ordered PtNiGe<sub>0.5</sub>Si<sub>0.5</sub> (Cm, monoclinic) / DFT-PBEsol / average distance from the Ni site to its 10 nearest neighbors 2.604 Å
ordered NiPtGe<sub>0.5</sub>Si<sub>1.5</sub> (Pm, monoclinic) / DFT-PBE / average distance from the Ni site to its 10 nearest neighbors 2.567 Å
ordered NiGe<sub>0.5</sub>Si<sub>0.5</sub> (P2<sub>1</sub>/m, monoclinic) / DFT-PBEsol / average distance from the Ni site to its 10 nearest neighbors 2.509 Å